DFT results

Compound, Case, Method, Remark, Infrared band strength per cell for out-of-plane polarisation [km/mol]
α-cristobalite SiO2(101) with 4.9 single silanols per nm², "band of the torsion of OH bonded to Si (one mode per cell) at the reacting site before the step Zn-O-H* + Hf(NMe2)4 → Zn-O-Hf(NMe2)3* + HNMe2 (earlier: ZnMe2 binds at O-H and loses Me as CH4, then H2O replaces the grafted group's Me with OH, releasing CH4), 1.6 nm² cell", PBEsol, not checked against measurements, 30